First-principles data

We ran r²SCAN on sodium metaphosphate in R$\bar{3}$c ((0001) biaxial strain, ε = +3%) and found that its mean in-plane stress σ$_∥$ (positive = tensile) is 2.471 GPa.
We ran PBEsol on intermetallic CoCuSn$_2$ in P$\bar{3}$m1 (biaxially strained by -2.4% in the (11$\bar{2}$0) plane, cell otherwise fixed) (remark: doubtful) and found that its mean in-plane stress σ$_∥$ (positive = tensile) is -7.098 GPa.
We ran PBE on potassium bismuth hafnium oxide (KBiHf$_2$O$_6$) in Amm2 ((001) biaxial strain, ε = +3%) and found that its mean in-plane stress σ$_∥$ (positive = tensile) is 7.952 GPa.
When zinc hexafluorostannate in Pm (biaxially strained by -4.5% in the (100) plane, cell otherwise fixed) is calculated with PBE, the mean in-plane stress σ$_∥$ (positive = tensile) is -6.433 GPa.